Computed values

Crystal & Space group & Case & Method & Remark & Result \\
\hline
one Mo atom on free-standing graphene with a trivacancy & - & where it lands, in a periodic sheet of 69 atoms & r2SCAN+rVV10 & - & work function on the adatom side of the sheet 4.79 eV \\
a-InGaZnO (In:Ga:Zn = 2:1:3) & - & H atom (of a hydroxyl; nearest O at 0.980 and 2.00 Å; its O has In at 2.11 Å (which has 5 O), In at 2.25 Å (6 O)) at interstitial H (charge -1; as a hydroxyl; nearest metals In at 2.5 Å, Zn at 2.7 Å, In at 2.8 Å, In at 2.8 Å and In at 3.1 Å) & r2SCAN & such values missed their lab check, which had only other elements; a learned potential made the glass; it may ionize in a larger cell; metals trap two of the electrons, and in HSE06 such forms are almost never as stable as charge +1; includes a lasting rearrangement of the glass & ²H quadrupole coupling constant C_Q 0.254 MHz; electric-field-gradient (EFG) asymmetry η 0.02 \\
a single Ru adatom on Cu(100) under 1.5% of biaxial compression & - & - & transition-state theory on RPBE with r2SCAN+rVV10's prefactor & not checked against measurements & rate constant k$_{hop}$(25 °C) per path, easiest direction 1.3 s⁻¹; rate constant k$_{hop}$(100 °C) per path, easiest direction 410 s⁻¹; rate constant k$_{hop}$(250 °C) per path, easiest direction 300000 s⁻¹; rate constant k$_{hop}$(400 °C) per path, easiest direction 1.1e+07 s⁻¹ \\
IrSi(011) (axes b < a < c), Si-terminated, with an atomic I adlayer & - & 1.57 nm² cell & rev-vdW-DF2 & not checked against measurements & average formation energy per adsorbate at a coverage of 0.6 nm⁻², relative to gas-phase I2 -1.44 eV; average formation energy per adsorbate at a coverage of 2.5 nm⁻², relative to gas-phase I2 -1.44 eV; average formation energy per adsorbate at a coverage of 3.8 nm⁻², relative to gas-phase I2 -1.45 eV; average formation energy per adsorbate at a coverage of 5.1 nm⁻², relative to gas-phase I2 -1.46 eV; average formation energy per adsorbate at a coverage of 6.4 nm⁻², relative to gas-phase I2 -1.36 eV; average formation energy per adsorbate at a coverage of 7.6 nm⁻², relative to gas-phase I2 -1.31 eV \\
zinc-blende GaP & - & migration of the O interstitial, path: the lowest for long-range travel, charge 0 & r2SCAN & not checked against measurements & migration barrier at a hydrostatic volumetric strain of -1.5% 2.302 eV; migration barrier at a hydrostatic volumetric strain of +1.5% 2.314 eV; lowest migration barrier over all orientations under -2% biaxial strain in the (001) plane 2.232 eV; lowest migration barrier over all orientations under +2% biaxial strain in the (001) plane 2.295 eV; lowest migration barrier over all orientations with uniaxial stress along [110] giving -1% strain 2.311 eV; lowest migration barrier over all orientations with uniaxial stress along [110] giving +1% strain 2.352 eV \\
amorphous phase of InGaZnO$_4$ (270 K/ps quench) & - & O atom (bonded to 1 In, 1 Ga and 2 Zn; 3.17 Å from the defect) at an O vacancy (charge +2; the missing O was bonded to 2 In and 1 Zn; nearest metals Zn at 2.0 Å, In at 2.5 Å, In at 2.6 Å, Zn at 2.8 Å and Zn at 3.0 Å) & HSE06 on r2SCAN geometries & such values missed their lab check; a learned potential made the glass; includes a lasting rearrangement of the glass; the sign means little, as η is near 1 & ¹⁷O NMR quadrupolar coupling parameter C_Q -2.36 MHz \\
the gas-phase dissociative electron attachment e⁻ + PhEt → CH2Ph + CH3⁻ & - & parent molecule: ethylbenzene & PBE0-D3(BJ)//ωB97X-D3(BJ) & not checked against measurements & thermodynamic threshold (T = 0 K) 3.27 eV \\
OH-terminated amorphous Al$_2$O$_3$ (7.2 OH nm⁻²) & - & reaction Mo(CO)6 → Mo(CO)5* + CO at a full inhibitor layer of acetylacetone (enol) (bound by Hacac + OH* → C5H7O2* + H2O; 3.6 per nm²), 1.11 nm² cell, gas at 10 Pa & transition-state theory on r2SCAN+rVV10 & not checked against measurements; a surface atom is drawn up, over an unknown barrier; an unconfirmed saddle; one patch of a glass that a learned potential made; the slab has a lower form; with estimated vibrations & log10 of the site-normalised net rate (s⁻¹) at 150 °C, parallel reactions not considered -18.8; log10 of the site-normalised net rate (s⁻¹) at 250 °C, parallel reactions not considered -15.2; log10 of the site-normalised net rate (s⁻¹) at 350 °C, parallel reactions not considered -12.7 \\
hydroxylated anatase TiO$_2$(001) (4.7 terminal OH nm⁻²) & - & reaction O-H* + AlMe3 → O-AlMe2* + CH4 (first ligand exchange), 1.28 nm² cell & RPBE//r2SCAN+rVV10 & not checked against measurements; other bonds change too & energy of the separated products relative to the separated reactants -1.81 eV; pre-desorption reaction energy, from separated reactants to adsorbed products -1.44 eV \\
Ba & #229 & r2SCAN structure & r2SCAN with spin–orbit coupling & the structure isn't fully relaxed & v$_F$ (Fermi-surface average) 4.29 ×10⁵ m/s \\
4H-SiC & P63mc & interstitial C next to interstitial H, 4H polytype, charge 0, Cs symmetry & HSE06 at r2SCAN's lattice & - & C–H bond length at the defect 1.097 Å \\
initially bare Al(110), after adsorbing 26.7 F per nm² & - & removal of one surface atom as AlF3(g), 0.90 nm² cell & r2SCAN+rVV10 & not checked against measurements; a rebuilt layer, which a real surface needn't reach; an upper bound & E$_{removal}$ (easiest site found, any ligands from the surface) 4.44 eV \\
gaseous SiCl3(OCH2CF3) & - & - & PBE0-D3(BJ) & - & electric dipole moment 1.63 D; HOMO energy level -9.55 eV; theoretical E$_{LUMO}$ − E$_{HOMO}$ 8.90 eV; zero point energy 142.3 kJ mol⁻¹; S°_298 452 J/(mol K); harmonic wavenumber of the strongest infrared band 1201 cm-1 \\
a-InGaZnO (In:Ga:Zn = 2:1:2) & - & O atom (bonded to 2 Ga and 1 Zn; 3.02 Å from the defect) at an O vacancy holding one H (charge +1; as H on metal; the missing O was bonded to 1 In, 1 Ga and 2 Zn; nearest metals Zn at 2.0 Å, Zn at 2.0 Å, Ga at 2.2 Å, In at 2.9 Å and Zn at 3.1 Å) & r2SCAN & not checked against measurements; a learned potential made the glass; includes a lasting rearrangement of the glass; without the cell's charged background, about 0.2 eV higher per unit of positive charge; with the core hole its sign may differ & initial-state contribution to the O 1s binding energy shift from the average over O atoms in the defect-free film 0.43 eV; initial-state ΔBE(O 1s) vs. the same atom without the defect 0.02 eV \\
bare (110) face of NiAl & - & reaction Hf(NMe2)4 → C8H23HfN4* + H* (by C-H scission; Hf(NMe2)4 = tetrakis(dimethylamido)hafnium) at a full inhibitor layer of aniline (bound by aniline → C6H6N* + ½ H2; 4.3 per nm²), 0.92 nm² cell, gas at 10 Pa & transition-state theory on rev-vdW-DF2//r2SCAN+rVV10 & not checked against measurements; a higher saddle may lie on the way; an unconfirmed saddle; the inhibitors move aside, over an unknown barrier; with estimated vibrations & log10 of the site-normalised net rate (s⁻¹) at 150 °C, parallel reactions not considered -36.4; log10 of the site-normalised net rate (s⁻¹) at 250 °C, parallel reactions not considered -30.8; log10 of the site-normalised net rate (s⁻¹) at 350 °C, parallel reactions not considered -26.9 \\
(Zn, Zr)-codoped w-AlN with Zn on 16.7% and Zr on 16.7% of cation sites & - & (0001) film at 0% biaxial strain, one quasi-random Al32Zn8Zr8N48 cell & r2SCAN+rVV10 & - & effective CN of N 3.8; average bond length l$_{av}$ of N 1.938 Å \\
N adatom on Ru(0001) & - & - & r2SCAN+rVV10 & not checked against measurements & energy change on adsorbing an isolated atom on the surface (negative if bound) -6.136 eV \\
Al–Cl bond scission on Al-terminated Al$_3$Ti(110) (*Al(CH$_3$CH(CH$_2$)CH$_3$)Cl$_2$ → *Al(CH$_3$CH(CH$_2$)CH$_3$)Cl + *Cl) & - & - & RPBE//rev-vdW-DF2 & - & barrier height from the adsorbed reactant to the transition state 0.17 eV; apparent activation energy relative to the gas-phase reactant -0.59 eV \\
an isolated pair of neutral Na and Sc atoms & - & lowest electronic state found, classical scattering by the repulsive part of the potential, Na striking Sc at rest, by laboratory energy & scalar-relativistic r2SCAN & not checked against measurements & nuclear stopping cross-section S$_n$(E) at E = 151 eV 197 eV Å²; nuclear stopping cross-section S$_n$(E) at E = 453 eV 303 eV Å²; nuclear stopping cross-section S$_n$(E) at E = 1511 eV 467 eV Å²; nuclear stopping cross-section S$_n$(E) at E = 4534 eV 593 eV Å² \\
OH-terminated amorphous SiO$_2$ (4.1 OH nm⁻²) & - & reaction O-[C3H9Si]* + MoO2Cl2 → O-MoO2Cl* + [C3H9Si]Cl at a full inhibitor layer of (diethylamino)trimethylsilane (bound by SiMe3(NEt2) + H* → SiC3H9* + C4H11N; 2.8 per nm²), less one molecule per cell,, 1.45 nm² cell, gas at 10 Pa & transition-state theory on r2SCAN+rVV10 & not checked against measurements; one patch of a glass that a learned potential made; the slab has a lower form; with estimated vibrations & log10 of the site-normalised net rate (s⁻¹) at 250 °C, parallel reactions not considered -9.4; log10 of the site-normalised net rate (s⁻¹) at 400 °C, parallel reactions not considered -7.4; log10 of the site-normalised net rate (s⁻¹) at 550 °C, parallel reactions not considered -6.0 \\
clean bixbyite Y$_2$O$_3$(111) & - & ligand transfer O* + Hacac → O-H* + acac*, which hands acac to a top Y atom (originally bonded to 5 O), 1.94 nm² cell & r2SCAN+rVV10 & - & length of the newly formed O-Y bond in the product 2.39 Å; length of the newly formed H-O bond in the product 0.97 Å \\
gas-phase reaction BHBr2 → BBr2 + H & - & - & r2SCAN+rVV10//PBE0-D3(BJ) & not checked against measurements & enthalpy change for the reaction at 298 K 409.1 kJ mol⁻¹ \\
surface reaction MoO((CH$_3$)$_3$CN)(ads) → Mo((CH$_3$)$_3$CN)(ads) + O(ads) on Mo(110) & - & - & RPBE//rev-vdW-DF2 & this method puts whole depositions too far uphill; a ligand is bound by another atom than usual; a bond is so stretched that an adsorbate may be little more than its pieces & ΔE$_{rxn}$ (species adsorbed separately) -0.22 eV \\
diamond(100)-(2×1), with one H on each dimer atom & - & band of the bend of CH bonded to three C (the lower in wavenumber of 2 such; 8 modes per cell), 1.0 nm² cell & PBEsol & not checked against measurements; less sure, as it couples to atoms that were held & IR intensity per cell from the dynamic dipole normal to the surface 8.9 km/mol \\